DFT results

Calculations on Fe3NiP10Se2 [P-1] with PBEsol yield a volume of 14.6 Å³/atom.

Calculations on Mn$_2$TiO$_6$ [Pnnm] with derived from displacements and Berry phases for the dielectric response (r2SCAN+U) yield a lowest polar vibration of 150 cm⁻¹.

With r2SCAN, we obtain for ZnAl$_4$ON$_4$ [Cmc2$_1$] a density of 3.83 g/cm³, an energy above competing phases of 6 meV/atom and a cohesive energy of 5.43 eV/atom.

Calculations on BeSiN2 [P-4m2] (start: r²SCAN) with G0W0 from r2SCAN yield a least direct gap by G0W0 from r2SCAN of 5.76 eV and an excess of the least direct gap over the band gap by G0W0 from r2SCAN of 0.17 eV.

Calculations on CaPo [Fm-3m] (carriers: holes) with PBEsol, with the gap widened to HSE06's yield an electronic permittivity with the gap widened to HSE06's of 6.9 and a static permittivity with the gap widened to HSE06's of 13.8.

With Boltzmann equation in PET-MAD, on a structure that the potential relaxed and DFT didn't, we obtain for Mg2ZnO3 [Imm2] (temperature: 300) a mean lattice thermal conductivity at 300 K by the Boltzmann equation in a learned potential of 33.41 W/(m K), a lattice thermal conductivity in its best direction at 300 K by the Boltzmann equation in a learned potential of 42.36 W/(m K), a lattice thermal conductivity in its worst direction at 300 K by the Boltzmann equation in a learned potential of 28.38 W/(m K), a ratio of the best direction's lattice thermal conductivity to the worst's at 300 K by the Boltzmann equation in a learned potential of 1.49, a mean lattice thermal conductivity with one isotope of each element at 300 K by the Boltzmann equation in a learned potential of 35.92 W/(m K) and a mean width of the phonons, as a share of their frequency, at 300 K by the Boltzmann equation in a learned potential of 0.67 %.

With LDA, we obtain for LaRuRh$_2$Si$_2$ [Imma] a volume of 15.8 Å³/atom.

Calculations on a (101)-oriented FeB-type HfB surface [Pnma] with r2SCAN yield a surface energy of 2.62 J/m2.

Calculations on Re$_3$C [R$\bar{3}$c] with r2SCAN yield a volume of 12.5 Å³/atom.

Calculations on a (322)-oriented Be$_2$B$_3$C$_2$N$_7$ surface [P1] with r2SCAN+rVV10 yield a surface energy of 2.69 J/m2.

Calculations on SrSnO$_3$ [R$\bar{3}$] with r2SCAN+rVV10 yield a density of 5.79 g/cm³, an energy above competing phases of 77 meV/atom and a cohesive energy of 5.25 eV/atom. Experimentally, SrSnO3 (orthorhombic, Pnma) has a density of 6.56 g/cm³ (powder, X-ray density).

With GW (G0W0 from r2SCAN), we obtain for Ag$_4$CdP$_{12}$ [P2$_1$/c] (start: r²SCAN) a theoretical band gap of 1.17 eV.